First-principles data

compound; symmetry; case; observed; theory; remark; result
Cu1 Ge4 Pt3 Y2; P-4m2; neutral Pt vacancy defect (4-fold site), 30-atom simulation cell; -; HISS; -; density of electronic states g(E) within roughly 0.4 eV on either side of the Fermi level 0.322 states/eV per atom
corundum-type indium(III) oxide; -; (11-20) surface plane, thickness t = 11.0 Å; In2O3 (Ia-3): electron affinity = 4.5 eV; HISS; -; electron affinity 5.32 eV
Ni1 S6 Ta2; C2/m; two-dimensional (2D) nanosheet, 1 layer thick; -; HSE06+D3(BJ); doubtful; calculated Eg 0.34 eV
Ag5 Ba2 Bi1 S6; C2/m; -; -; DFT-r2SCAN; -; formation energy from the elements -0.89 eV/atom